## ordered Ba0.5Sr0.5ZrO3 (Imm2), -3% (010) biaxial strain
DFT (PBEsol) results
electron effective mass m*: 0.64 m_0

## ordered In1.5Al0.5O3 (R3), (0001)-plane biaxial strain: +1.6%, cell clamped out of plane
DFT-LDA results
electron effective mass m*: 0.17 m_0

## Zn2HfSnO6 (R3)
DFT (PBEsol) results
electron effective mass m*: 0.29 m_0

## Ca3AsSb (Pmm2), (001)-plane biaxial strain: +2%, cell clamped out of plane
vdW-DF-cx results
electron effective mass m*: 0.27 m_0

## ordered NaTa0.5Nb0.5O3 (Pmm2), at 12 gigapascals
DFT (r2SCAN) results
remark: doubtful
electron effective mass m*: 0.43 m_0

## ordered Sc0.75Al0.25N (Pm)
optB86b-vdW results
electron effective mass m*: 0.57 m_0

## BaHgO2 (R-3m), +2.4% strain along [1-100], no Poisson relaxation
DFT-LDA results
electron effective mass m*: 0.54 m_0

## Zn3SSe2 (Cmc2_1), -3% (100) biaxial strain
DFT (PBE) results
electron effective mass m*: 0.13 m_0